GGA-PBEsol predicts that Al$_4$CoIrPt$_2$ [#65] has a cell volume per atom of 13.4 A^3/atom. r2SCAN meta-GGA predicts that CoFeO$_4$ [#44] (remark: doubtful) has a cell volume per atom of 8.6 A^3/atom.